Simulation summary

| formula | space group | method | maximum ρλ over the transport axes [×10⁻¹⁶ Ω m²] |
|---|---|---|---|
| AuPd2Sr8 | C2/m | r²SCAN | 43.2 |
| PtNi2Ti2 | P4/mbm | r²SCAN | 26.6 |
| GaV2N | R3m | r²SCAN | 25.4 |
| Zn4AuCu2Pt | Pmm2 | r²SCAN | 12.6 |